First-principles data

the Bethe-Salpeter equation (on r2SCAN's bands) gives Mg2CdSeS2 (P3m1) a BSE binding energy of the lowest singlet exciton of 0.149 eV, an energy separation from S1 to the first bright excitonic state of 4 meV, an energy spacing from the lowest singlet exciton (S1) to the first nondark one of 4 meV, a total oscillator strength f_tot of the first bright exciton of 0.15 per nm³ and a first bright exciton's oscillator strength in its most strongly absorbed polarisation of 0.2 per nm³.

the Bethe-Salpeter equation (on r2SCAN's bands) gives AsNbO5 (P4/n) a BSE binding energy of the lowest singlet exciton of 1.127 eV, an E(S1) − E(T1) of 84.5 meV and an energy spacing from the lowest singlet exciton (S1) to the first nondark one of 0.000 meV.